Computed values

We ran N12 on LiVPtZn in F-43m and found that its vL (polycrystal) is 4.971 km s⁻¹, its polycrystalline transverse sound velocity is 2.717 km s⁻¹ and its elastic Debye temperature θD is 382.0 K. We ran WC on AuMgSb in F-43m, cubic (-1% biaxial strain in the (001) plane) and found that its calculated electronic band gap is 0.00 eV. We ran HSE06 on orthorhombic zinc silicon nitride in Pna21, orthorhombic and found that its calculated Eg^dir is 5.186 eV. When Al5Sr2Zn3 in P-4m2, tetragonal (+1.5% biaxial strain in the (110) plane) is calculated with r2SCAN, the a-axis length is 4.350 angstrom, the lattice parameter c is 11.32 angstrom, the crystallographic density Dx is 3.925 g/cm³, the average nearest-neighbour interatomic distance is 2.767 angstrom, the distance from aluminum to the closest atom in its first coordination shell is 2.610 angstrom and the largest Al–ligand distance in the first coordination shell is 2.701 angstrom. When HfNbPtS6 in P3m1 (-4.5% biaxial strain in the (0001) plane) is calculated with r2SCAN+D3(BJ), the strain perpendicular to the (0001) plane is 3.132 %. We ran PBEsol on As4B3Bi2Ga3 in P3m1, trigonal (+3% uniaxial strain along [11-20]) and found that its average volume per atom is 20.9 Å^3/atom. When B3In2N5 in I-4m2, tetragonal is calculated with PBEsol, the average volume per atom is 9.0 Å^3/atom. When GeO6V2 in C2/m, monoclinic (no spin) is calculated with HSE06, the calculated electronic band gap is 0.00 eV. When Al4CdGa2La in P4/mmm, tetragonal is calculated with PBEsol+D3, the calculated electronic band gap is 0.00 eV. We ran MEAM (force field) on Ni7W6 in R-3m, rhombohedral (+0.5% biaxial strain in the (0001) plane) and found that its average volume per atom is 12.6 Å^3/atom. When BiS6Sr2Ti in R-3, rhombohedral is calculated with MACE-MPA-0 (machine-learned potential) (remark: without LO-TO splitting), the ω_max(Γ) is 330 cm-1. When GdCoGe3 in I4mm is calculated with PBEsol, the incompressibility is 110 GPa. We ran HSE06+BSE on F6IRb in R-3m, rhombohedral and found that its electron–hole binding energy of the lowest direct excitonic state is 2.373 eV, its first bright exciton energy EX is 2.825 eV, its energy at which optical absorption first reaches 10 per micrometre is 2.723 eV, its reflectance at 589 nm is 7.096 % and its refractive index n (λ = 589 nm) is 1.726. When CuGa2PS2 in I-4m2 (+1.5% uniaxial strain along [001]) is calculated with AM05, the harmonic mean of the directional hole effective masses is 0.300 m_e, the strain energy per atom is 1.021 meV per atom and the applied uniaxial stress (σ > 0 for tension) is 1.126 GPa. When Ba5Ga6 in P-6m2 is calculated with PBEsol, the lowest optical-branch frequency at the BZ center (negative for an imaginary mode) is 43.20 cm-1. When Y2O2Te in I4/mmm (-1% biaxial strain in the (110) plane) is calculated with PBEsol (remark: without LO-TO splitting), the ω_max(Γ) is 530 cm-1. We ran PBEsol on HfMnO9Sr3Ti in P3m1, trigonal (on the lattice of Ba3HfTiMnO9) and found that its net spin moment is 0.20 μB/atom. When C11b AlCr2 in I4/mmm, tetragonal is calculated with PBEsol, the density of electronic states g(E) within roughly 0.2 eV on either side of the Fermi level is 0.855 states/eV per atom and the average vF is 2.736 10⁵ m/s. We ran HSE06 on GeMg2Rh4Zr in P4/mmm, tetragonal and found that its lowest optical-branch frequency at the BZ center (negative for an imaginary mode) is 113.1 cm-1. We ran SOGGA on AgZn5 in F-43m, cubic and found that its density of electronic states g(E) within roughly 0.2 eV on either side of the Fermi level is 0.282 states/eV per atom. When KSnBi in P63mc is calculated with LDA, the average volume per atom is 35.6 Å^3/atom. When InAl3AsSb3 in Pmm2 is calculated with PBEsol, the heat of formation is -0.15 eV per atom. When CuPt12Re3 in P4/mmm, tetragonal is calculated with HSE06, the density of electronic states g(E) within roughly 0.4 eV on either side of the Fermi level is 0.843 states/eV per atom. When MgN5Zr4 in Immm, orthorhombic is calculated with PBEsol, the density of electronic states g(E) within roughly 0.2 eV on either side of the Fermi level is 0.240 states/eV per atom, the VRH shear modulus G is 167.0 GPa, the VRH-averaged elastic modulus E is 407.6 GPa, the VRH Poisson's ratio is 0.220, the vL (polycrystal) is 8.400 km s⁻¹ and the polycrystalline transverse sound velocity is 5.030 km s⁻¹.